Calculated properties

[HSE06] Co4As2P2SeS3 (P1): density = 6.169 g/cm³, mean distance to the nearest neighbour = 2.237 Å, lattice constant a = 5.512 Å, lattice constant b = 5.513 Å, lattice constant c = 5.515 Å, mean distance from P to its 4 nearest neighbours = 2.252 Å
[r2SCAN] rhombohedral Ni3Si2 (R-3m): density = 6.439 g/cm³, mean distance to the nearest neighbour = 2.311 Å, lattice constant a = 4.814 Å, lattice constant c = 17.91 Å, mean distance from the Ni site to its 11 nearest neighbours = 2.437 Å; vs experiment: Ni3Si2 (orthorhombic, Cmc21): density 6.71 g/cm³ (calculated from X-ray lattice constants)
[r2SCAN] Fr2KInH2F4 (I4/mmm): density = 5.577 g/cm³, mean distance to the nearest neighbour = 2.327 Å, lattice constant a = 6.775 Å, lattice constant c = 8.797 Å, mean distance from the In site to its 6 nearest neighbours = 2.069 Å
[r2SCAN] monoclinic Y2ScN2 (Cm): density = 4.894 g/cm³, mean distance to the nearest neighbour = 2.312 Å, lattice constant a = 17.95 Å, lattice constant b = 3.405 Å, lattice constant c = 5.895 Å, β of the conventional cell = 109.1 °
[r2SCAN] orthorhombic MnW3B8 (Fmmm) (remark: not the ground state): density = 11.06 g/cm³, mean distance to the nearest neighbour = 1.959 Å, lattice constant a = 6.073 Å, lattice constant b = 6.517 Å, lattice constant c = 10.52 Å, mean distance from Mn to its 12 nearest neighbours = 2.385 Å
[r2SCAN] Ag2TiCl6 (R-3): density = 3.729 g/cm³, mean distance to the nearest neighbour = 2.407 Å, lattice constant a = 6.548 Å, lattice constant c = 17.13 Å, mean distance from the Ti site to its 6 nearest neighbours = 2.356 Å
[r2SCAN] monoclinic AgZn2AlSO3 (Cm): density = 5.192 g/cm³, mean distance to the nearest neighbour = 1.952 Å, lattice constant a = 7.035 Å, lattice constant b = 7.215 Å, lattice constant c = 5.385 Å, β of the conventional cell = 126.0 °
[r2SCAN] tetragonal Pt4NiPd3Si4 (I-42m): density = 12.46 g/cm³, mean distance to the nearest neighbour = 2.350 Å, lattice constant a = 5.236 Å, lattice constant c = 12.35 Å, mean distance from Ni to its 12 nearest neighbours = 2.628 Å, mean distance from Pd to its 12 nearest neighbours = 2.680 Å